When Pd3AuSb8 in R-3 is calculated with r2SCAN+SOC (remark: doubtful: it includes the strain energy of another functional's geometry), the E_f is -0.28 eV atom⁻¹.
We ran r2SCAN on La2CuZn4Al3 in P-4m2 and found that its E_f is -0.41 eV atom⁻¹.
When Ge7Sb in R3m is calculated with r2SCAN, the E_f is 0.39 eV atom⁻¹.
We ran HSE06 on KInSe in Cmcm (remark: doubtful: it includes the strain energy of another functional's geometry) and found that its E_f is -0.90 eV atom⁻¹.